First-principles data

| Compound | Space group | Case | Theory | Calculated minimum direct band gap [eV] |
|---|---|---|---|---|
| C₁₄H₁₂Cl₆Si₂ | #2 | (001)-plane biaxial strain: +1.5% | B3LYP | 5.633 |